We ran optB88-vdW//rev-vdW-DF2 on CH4* → CH3* + H* on Rh(211) precovered with 7.5 × 10¹⁴ CH3 cm⁻² (1.07 nm² cell) (remark: the same calculation in rev-vdW-DF2 missed its lab check on clean surfaces' barriers) and found that its activation energy from the adsorbed reactant is 1.41 eV, its E_TS − E(separately adsorbed products) is 0.34 eV, its E_TS − E(gas-phase reactant) is 1.23 eV and its transition-state energy relative to that on the clean surface, both referenced to the gas phase is 0.96 eV.
When the reaction HfH(cyclo[CCHCHCHCH])(NH)Cl* → Hf(cyclo[CCHCHCHCH])(NH)Cl* + H* on Hf/N-terminated HfN(100) is calculated with r2SCAN+rVV10//rev-vdW-DF2 (remark: the same calculation in rev-vdW-DF2 missed its lab check), the activation energy from the adsorbed reactant is 0.66 eV.